DFT results

Within r2SCAN meta-GGA, trigonal I₆MgRhTl (No. 149) is found to have a wavenumber of the lowest-lying optical phonon at the Brillouin zone centre (negative if imaginary) of 23.39 cm-1.